Simulation summary

## ZnMnSeS in R3m
r²SCAN results
298 K rms displacement ⟨u_c²⟩^(1/2) of zinc atoms: 0.122 Å
root-mean-square displacement of zinc perpendicular to the c axis at 298 K: 0.116 Å
298 K rms displacement ⟨u_c²⟩^(1/2) of manganese atoms: 0.118 Å
root-mean-square displacement of manganese perpendicular to the c axis at 298 K: 0.118 Å
298 K rms displacement ⟨u_c²⟩^(1/2) of selenium atoms: 0.107 Å
root-mean-square displacement of selenium perpendicular to the c axis at 298 K: 0.103 Å

## Mg8Pd2Au in Immm, 197Au Mössbauer resonance
r²SCAN results
electric quadrupole splitting at the gold nucleus: 1.40 mm/s
Au-site Vzz: 12.0 ×10²¹ V/m²
(Vxx − Vyy)/Vzz at the Au site: 0.80

## K3Ag3HgBr8 in R-3m
r²SCAN+rVV10 results
Hg-site Vzz: 3.75 ×10²¹ V/m²
(Vxx − Vyy)/Vzz at the Hg site: 0.00
Hg NQCC (absolute value): 35.1 MHz
highest NQR transition frequency for Hg: 17.6 MHz

## Ag3VSe2S2 in Cmm2
HSE06 + SOC results
remark: The electrons are so heavy that they may hop rather than move in bands, which the calculation assumes
Seebeck coefficient α at 900 K without doping: 800 uV/K

## rhombohedral Bi2GeTe4 (0001) on top of cubic PbF2 (111)
r²SCAN+rVV10 with HSE06 band edges results
remark: this method missed its lab check
conduction band step from PbF2 to Bi2GeTe4: -2.59 eV

## AuBi2Se in R-3m
r²SCAN+rVV10 results
Au-site Vzz: -11.0 ×10²¹ V/m²
(Vxx − Vyy)/Vzz at the Au site: 0.00
Au NQCC (absolute value): 146 MHz
highest NQR transition frequency for Au: 72.8 MHz

## m-lanthanum niobate, Nb self-interstitial, at the chemical potential limit most favorable to the defect
r²SCAN with HSE06 band edges results
formation energy E_f of the defect with charge -1 for a Fermi level at the top of the valence band: 7.80 eV

## P63/mmc CuS(0001) on R-3c AlF3(10-11)
r²SCAN+rVV10 results
remark: this method failed a lab check: work of separation
work of separation: 0.19 J/m²

## bismuth metaphosphate in P21/c, T = 600 K
r²SCAN results
median relaxation time of heat-carrying phonons: 2.8 ps

## diamond (carbon), substitutional Ge, at the chemical potential limit most favorable to the defect
r²SCAN with HSE06 band edges results
formation energy E_f of the defect with charge +1 for a Fermi level at the top of the valence band: 7.06 eV
formation energy E_f of the defect with charge 0 for a Fermi level at the top of the valence band: 6.80 eV

## NbNiTe5 in Cmcm, positive charge carriers (holes)
r²SCAN + SOC results
remark: The undoped crystal's own electrons and holes change the coefficient by 10 μV/K or more up to 10²¹ per cm³ at 300 K, up to 10²¹ at 600 K and up to 10²¹ at 900 K, and the second set's often at heavier doping and lower temperature too. Those values, of which some even have their sign reversed, hang on the overlap, and on giving electrons and holes the same relaxation time. r2SCAN can close a real gap. HSE06 gives these bands no gap
Seebeck coefficient at 300 K and a carrier concentration of 1e+18 cm⁻³: -1 uV/K
Seebeck coefficient at 300 K and a carrier concentration of 1e+19 cm⁻³: -1 uV/K
Seebeck coefficient at 300 K and a carrier concentration of 1e+21 cm⁻³: -2 uV/K

## Sm3Co2Ge3 in Cmcm
r²SCAN results
formation energy per atom: -0.7 eV/atom

## YSi3N5 in P212121, Si-on-N antisite defect, at (0.18, 0.7, 0.7) on Wyckoff site 4a, growth optimized to form this defect
r²SCAN with HSE06 band edges results
remark: further charges may be stable
formation energy E_f of the defect with charge +2 for a Fermi level at the top of the valence band: -0.19 eV

## Co5Ni6Rh in Cmmm
r²SCAN + SOC results
local orbital moment on Rh for spin quantisation along the c axis: 0.070 μB

## TaPtTe5 in Cmcm, electrons as charge carriers
r²SCAN + SOC results
remark: The undoped crystal's own electrons and holes change the coefficient by 10 μV/K or more up to 10²⁰ per cm³ at 300 K, up to 10²⁰ at 600 K and up to 10²¹ at 900 K, and the second set's often at heavier doping and lower temperature too. Those values, of which some even have their sign reversed, hang on the overlap, and on giving electrons and holes the same relaxation time. r2SCAN can close a real gap
Seebeck coefficient at 600 K and a carrier concentration of 1e+18 cm⁻³: 6 uV/K
Seebeck coefficient at 600 K and a carrier concentration of 1e+19 cm⁻³: 6 uV/K
Seebeck coefficient at 600 K and a carrier concentration of 1e+20 cm⁻³: 6 uV/K
Seebeck coefficient at 600 K and a carrier concentration of 1e+21 cm⁻³: 8 uV/K

## Li6AgU2N6 in P-31c
r²SCAN results
formation energy per atom: -0.9 eV/atom

## vertical Bi2Te2Se/PtO2 heterostructure of monolayers
r²SCAN+rVV10 with HSE06 band edges results
conduction band step from PtO2 to Bi2Te2Se: -0.617 eV

## a-Zr0.77Mo0.23
r²SCAN results
remark: a learned potential made the glass
E-modulus: 55.361 GPa

## CoPt5Bi in P4/mmm
r²SCAN + SOC results
Co orbital moment for magnetization along the a axis: 0.024 μB

## TlPdTc2O8 in P-1
r²SCAN results
unsigned on-site spin magnetic moment (Pd, w/ SOC): 0.41 μB

## Na2Tl2OsO6 in C2/m, 189Os Mössbauer resonance
r²SCAN results
quadrupole coupling eQV_zz at the Os site: 6.16 mm/s
Os-site Vzz: 8.65 ×10²¹ V/m²
(Vxx − Vyy)/Vzz at the Os site: 0.84

## layered perovskite lanthanum dititanate in P21, La-on-Ti antisite defect, at (0.47, 0.09, 0.38) on Wyckoff site 2a, growth optimized to form this defect
r²SCAN with HSE06 band edges results
remark: further charges may be stable
formation energy with the Fermi level at midgap: 1.72 eV

## MgIr2Zn in C2/m
r²SCAN results
Ir-site Vzz: 5.52 ×10²¹ V/m²
(Vxx − Vyy)/Vzz at the Ir site: 0.13

## VNi5Ga4 in P4/mmm
r²SCAN + SOC results
magnetic anisotropy constant K: -0.11 MJ/m³
E_MCA: -0.084 meV per magnetic atom